Nb4CN3 [P3m1] was studied in DFT (PBEsol), where its magnetic moment equals 0.00 μB/atom.
Within r2SCAN+rVV10, CaSnSCl2 [Imm2] is found to have a magnetic moment of 0.00 μB/atom.
Within DFT (r2SCAN), Ga11SiO18 [Cm] is found to have a magnetic moment of 0.00 μB/atom.
Within DFT (r2SCAN), Ge3Si [P-4m2] is found to have a magnetic moment of 0.00 μB/atom.
Pd2B [Pbcn] was studied in DFT (r2SCAN), where its magnetic moment equals 0.00 μB/atom.
pyrochlore Y2Hf2O7 was studied in PBE0, where its magnetic moment equals 0.00 μB/atom.
CsW2O6 [Fd-3m] was studied in DFT (r2SCAN), where its magnetic moment equals 0.11 μB/atom.
Within hybrid DFT (HSE06), Zn2AlPN4 [Pmn21] is found to have a magnetic moment of 0.00 μB/atom.
Within r2SCAN+rVV10, Cs2BaCdBi2 [Pmc2_1] is found to have a magnetic moment of 0.00 μB/atom.
KAuO2 [Cmce] was studied in DFT (r2SCAN), where its magnetic moment equals 0.00 μB/atom.
Al10Si21As9 [P-4m2] was studied in DFT (r2SCAN), where its magnetic moment equals 0.00 μB/atom.
Within DFT (r2SCAN), La4AlS3 [Pm-3m] is found to have a magnetic moment of 0.00 μB/atom.
CaMg2Sb2 [P-3m1] was studied in hybrid DFT (HSE06), where its magnetic moment equals 0.00 μB/atom.
BeH2 [Ibam] was studied in DFT (r2SCAN), where its magnetic moment equals 0.00 μB/atom.
InAsSe3 [C2/m] was studied in r2SCAN+rVV10, where its magnetic moment equals 0.00 μB/atom.
Within DFT (r2SCAN), BeAu2SiTe4 [I-4] is found to have a magnetic moment of 0.00 μB/atom.
Within r2SCAN+U, Cs2TlNiO3 [P-1] is found to have a magnetic moment of 0.00 μB/atom.
RbZn13 [Fm-3c] was studied in DFT (r2SCAN), where its magnetic moment equals 0.00 μB/atom.
Within DFT (r2SCAN), LaCu2Al3 [P6/mmm] is found to have a magnetic moment of 0.00 μB/atom.
AuPS4 [P-1] was studied in rev-vdW-DF2, where its magnetic moment equals 0.00 μB/atom.
Within DFT (r2SCAN), Zr2MnNi3Sb3 [Imm2] is found to have a magnetic moment of 0.00 μB/atom.
Li2Nb5Pd [P4mm] was studied in DFT (r2SCAN), where its magnetic moment equals 0.00 μB/atom.
Within DFT (r2SCAN), Y8Si6H7Br8F21 [P1] is found to have a magnetic moment of 0.00 μB/atom.
Within DFT (r2SCAN), CaYIr3Zn [R3m] is found to have a magnetic moment of 0.00 μB/atom.